Calculated properties

| Crystal | Symmetry | Functional | Remark | Enthalpy of formation [eV atom⁻¹] | observed |
|---|---|---|---|---|---|
| Zr2RuOsFe2Sn2 | P-42m | PET-OMat-S (machine-learned potential) | - | -0.3 | - |
| ordered Mg$_{0.8}$Hg$_{0.2}$Se$_{0.2}$Te$_{0.8}$ | I-4 | DFT-r2SCAN | - | -1.0 | - |
| ordered Rb$_{0.5}$K$_{0.5}$CuH$_{2}$ | F-43m | MACE-MPA-0 (machine-learned potential) | - | -0.1 | - |
| CuGaAl | P4/nmm | DFT (LDA) | doubtful: it includes the strain energy of another functional's geometry | -0.2 | - |
| TiNb$_{3}$Al$_{12}$ | Im-3m | OFR2 | - | -0.3 | - |
| SrCuAs | P-6m2 | DFT-r2SCAN | - | -0.9 | - |
| Sr$_{5}$Ca | P-62m | BEEF-vdW | - | 0.0 | - |
| BaIrRhCu | R3m | DFT (LDA) | doubtful: it includes the strain energy of another functional's geometry | 0.0 | - |
| In$_{2}$GaAs$_{2}$Sb | Pm | LAK | doubtful: it includes the strain energy of another functional's geometry | -0.4 | - |
| ScTi$_{3}$Co$_{8}$ | R3m | SevenNet-l3i5 (machine-learned potential) | - | -0.4 | - |
| NbVRu$_{2}$ | P4/mmm | DFT-PBEsol | - | -0.2 | - |
| AuCu | I41/amd | DFT (LDA) | doubtful: it includes the strain energy of another functional's geometry | 0.0 | AuCu (phase not stated): formation enthalpy = -4.46 kcal/mol (298.15 K) |
| Zr$_{4}$AuIn$_{3}$ | P4/mmm | PET-OMAD-S (machine-learned potential) | - | -0.4 | - |
| RbCr$_{5}$S$_{8}$ | C2/m | SevenNet-l3i5 (machine-learned potential) | - | -0.8 | - |
| Co$_{7}$Pd$_{2}$Ni$_{5}$ | P3m1 | DFT (LDA) | doubtful: it includes the strain energy of another functional's geometry | 0.1 | - |
| Cu3Ag2Cd | Cmmm | DFT-PBEsol | - | 0.1 | - |
| InBiS2 | P21/m | rev-vdW-DF2 | doubtful: it includes the strain energy of another functional's geometry | -0.5 | - |
| Ag$_{2}$SbAsSe$_{2}$ | Pmn2$_{1}$ | DFT (LDA) | doubtful: it includes the strain energy of another functional's geometry | 0.1 | - |
| VNi$_{2}$Te$_{3}$ | P2$_{1}$/m | rVV10 | - | -0.2 | - |
| Pd4Ag3 | Immm | DFT-HSE06 | - | -0.1 | - |
| Zn₃STeSe | Cc | vdW-DF-cx | doubtful: it includes the strain energy of another functional's geometry | -0.6 | - |
| Ti$_{5}$Ru$_{3}$ | P4/mmm | PET-MAD-S 1.6 (machine-learned potential) | - | -0.7 | - |
| In$_{2}$Ga$_{4}$Te$_{5}$Se | Cm | rVV10 | - | -0.3 | - |
| CaMgGa$_{3}$ | I-4m2 | DFT-PBEsol | - | -0.4 | - |